With DFT (r2SCAN), we obtain for rhombohedral RbIF6 in R-3m (remark: doubtful) an electron effective mass m* of 2.50 m0.
With DFT-PBEsol, we obtain for KLi2IrH6 in P-3m1 an electron effective mass m* of 0.56 m0.
Calculations on triclinic zinc mercury selenide (Zn2HgSe3) in P1 (cell parameters taken from Zn2HgS3) with DFT-PBEsol yield an electron effective mass m* of 0.50 m0.
Calculations on triclinic C7H5Br2NO2 in P-1 (under uniaxial strain of +3% in the [001] direction, other dimensions fixed) with r²SCAN+D3(BJ) (remark: doubtful) yield an electron effective mass m* of 6.00 m0.
Calculations on rhombohedral tin disulfide in R-3m ((10-10)-plane biaxial strain: +1%) with vdW-DF yield an electron effective mass m* of 0.59 m0.
With mBEEF, we obtain for tetragonal barium tungstate (shear strain of +4.5% between the [001] and [110] directions) (remark: doubtful) an electron effective mass m* of 3.03 m0.
With hybrid DFT (HSE06), we obtain for trigonal Cd2Mg4S5Se in P3m1 (shear strain of +4.5% between the [11-20] and [0001] directions) an electron effective mass m* of 0.26 m0.
With DFT-PBEsol, we obtain for ferroelectric LiNbO3 in R3c (remark: doubtful) an electron effective mass m* of 1.31 m0.
With DFT-PBEsol, we obtain for orthorhombic HfSi3C4 in Amm2 an electron effective mass m* of 0.44 m0.
Calculations on CsAuSe2 in P4/mbm (at 1.5 GPa) with DFT (r2SCAN) yield an electron effective mass m* of 0.53 m0.
With LDA (VWN), we obtain for InYAl2N4 in P3m1 an electron effective mass m* of 0.22 m0.
With mBJ, we obtain for Sr2ZrO2Te2 in I4/mmm an electron effective mass m* of 0.61 m0.
With GAM, we obtain for MgHg4Zn3S8 in P3m1 an electron effective mass m* of 0.13 m0.
Calculations on trigonal magnesium lead zinc telluride (MgPbZn4Te6) in P3m1 with GLLB-SC yield an electron effective mass m* of 0.73 m0.
With r²SCAN+D4, we obtain for orthorhombic Li12As2BiP in Imm2 (-1.2% [010] uniaxial strain) an electron effective mass m* of 0.30 m0.
Calculations on MgHCl in P63/mmc (+1.5% biaxial strain in the (11-20) plane) with DFT-PBEsol yield an electron effective mass m* of 0.40 m0.